Formula, Space group, System, Functional, Remark, Result, measured
Cs6MgTl6Ge6(01-12) surface, R-3, -, r2SCAN meta-GGA, -, E_surf 0.16 J/m², -
AgBe2AlTe4, I-4, "bands: r2scan, direction: fastest, kelvin: 300, field: 100, length: 50", Monte Carlo on r²SCAN's valleys, -, Monte Carlo electron mobility along the field 420 cm² V⁻¹ s⁻¹, -
InHf6N4, R-3m, -, DFT (PBEsol), -, magnetic moment per atom 0.00 μB per atom, -
K5Sr2O2, Cmcm, (010) surface, r2SCAN meta-GGA, -, E_surf 0.08 J/m², -
La4O4TeSe, Cmmm, -, r²SCAN+rVV10, -, B0 76 GPa, -
HfAs2O7, P2_1/c, -, HSE06 hybrid DFT, -, calculated energy band gap 6.22 eV, -
CaHf3C2N2, P63/mmc, -, r2SCAN meta-GGA, -, mass density 10.21 g/cc; energy above the convex hull of competing phases 36 meV atom⁻¹; atomization energy per atom 7.16 eV/atom; total density of states (TDOS) at EF 0.10 per eV per atom, -
AlBO3, C2/m, -, r2SCAN meta-GGA, -, mass density 3.79 g/cc; energy above the convex hull of competing phases 82 meV atom⁻¹; atomization energy per atom 6.54 eV/atom, -
BaZnSnAs, I4/mmm, spin-orbit: if heavy, "Ziman's formula (on r²SCAN's electron-phonon coupling, with PBEsol's spin-orbit correction)", -, (1/ρ)(dρ/dT) of the phonon-limited resistivity at room temperature in r2SCAN with any SOC correction 0.341 % per K, -
UFeC2, P4/nmm, -, r2SCAN meta-GGA, -, mass density 11.39 g/cc; atomization energy per atom 6.48 eV/atom, "density = 11.52 g/cm³ (tetragonal, X-ray)"
Tl2Ba2Mg11Sb2F34, P-1, temperature: 300, "Boltzmann equation in PET-MAD, on a structure that the potential relaxed and DFT didn't", -, "average lattice thermal conductivity at room temperature from the Boltzmann transport equation with a machine-learned potential 1.22 W/mK; BTE-calculated κ_latt in the direction of easiest heat flow at room temperature (ML interatomic potential) 1.38 W/mK; smallest principal value of the MLIP-based BTE lattice thermal conductivity tensor at room temperature 1.07 W/mK; ratio of largest to smallest principal lattice thermal conductivity at room temperature from the phonon Boltzmann equation with a machine-learnt potential 1.29; average isotopically pure lattice thermal conductivity at room temperature (BTE, machine-learning potential) 1.22 W/mK; avg. phonon linewidth/frequency (300 K, BTE, ML potential) 3.74 %", -
TlBiTe2, Fd-3m, -, r²SCAN+rVV10, -, elastic shear modulus 22 GPa; Young's modulus (Y) 54 GPa, -
BaCaSn2Te2O12, P-3, -, r2SCAN meta-GGA, -, magnetic moment per atom 0.00 μB per atom, -
HfZrCu, P4/nmm, (111) surface, r2SCAN meta-GGA, -, vacuum work function 3.54 eV, -
CaLa(O2)2F, Cm, -, r2SCAN meta-GGA, -, mass density 4.96 g/cc; energy above the convex hull of competing phases 56 meV atom⁻¹; atomization energy per atom 5.27 eV/atom, -
Hf3Zr4GeO16, P-4, -, HSE06 hybrid DFT, -, calculated direct band gap 5.99 eV; mass density 7.78 g/cc; energy above the convex hull of competing phases 26 meV atom⁻¹, -
Mn4Al3Si5, P4mm, -, r2SCAN meta-GGA, -, ΔHf -0.27 eV/atom, -
beta-BeO, -, "temperature: 300, grain: 20", r2SCAN meta-GGA, -, "largest eigenvalue of κ_lat (r2SCAN, phonon BTE, T = 300 K) 300.47 W/mK; direction-averaged phonon thermal conductivity of the isotopically pure crystal at room temperature from the Boltzmann transport equation with r2SCAN 208.60 W/mK; τ_4ph⁻¹/τ_tot⁻¹ for heat-carrying modes (r2SCAN-BTE, T = 300 K) 4.1 %; Λ50 at room temperature (phonon BTE, r2SCAN) 106.3 nm; lattice thermal conductivity along the a axis at room temperature from the Boltzmann transport equation with r2SCAN 160.13 W/mK; b-axis lattice thermal conductivity at room temperature from the Boltzmann transport equation with r2SCAN 160.13 W/mK", "BeO (bromellite, P63mc): thermal conductivity = 370 W/(m K) (in the basal plane)"
Sb4B3N3Te3, P3, -, HSE06 hybrid DFT, without spin-orbit coupling, calculated energy band gap 0.33 eV, -
Na3IrB, P4/nmm, -, "r²SCAN, from the optical spectrum", -, Drude plasma frequency 4.29 eV, -
Ga4Te5, R32, -, r²SCAN+rVV10, -, cell volume per atom 30.1 A^3/atom, -
InGaAl5Sb6As, P1, -, r2SCAN meta-GGA, -, cell volume per atom 29.0 A^3/atom, -
NaGdTi2O6, Cmcm, -, "HSE06, on the structure from r²SCAN, of the electrons alone, at long wavelengths", -, optical birefringence 0.117; refractive index 2.272, -
Li5Cu2Al2(0001) surface, P-3m1, -, r2SCAN meta-GGA, -, E_surf 0.50 J/m², -